## Ba2AlNbO6 in Fm-3m, F dopant on an O site
r2SCAN with HSE06 band edges results
remark: further charges may be stable
zero-phonon line (ZPL) for hole capture at q = 0: 3.64 eV
reorganisation energy λ for hole capture by a centre of charge 0: 0.95 eV
mean phonon energy ħω for hole capture at q = 0: 78 meV
lower limit of the Huang-Rhys parameter for hole capture at q = 0: 12.3
ΔEb (classical, nonradiative hole capture, q = 0): 1.89 eV
luminescence peak if a centre of charge 0 captures a hole radiatively: 2.68 eV

## PbFCl-type NdOCl, Zr dopant on a Nd site
r2SCAN with HSE06 band edges results
zero-phonon line (ZPL) for hole capture at q = 0: 4.59 eV
reorganisation energy λ for hole capture by a centre of charge 0: 0.77 eV
mean phonon energy ħω for hole capture at q = 0: 58 meV
lower limit of the Huang-Rhys parameter for hole capture at q = 0: 13.1
ΔEb (classical, nonradiative hole capture, q = 0): 4.76 eV
luminescence peak if a centre of charge 0 captures a hole radiatively: 3.82 eV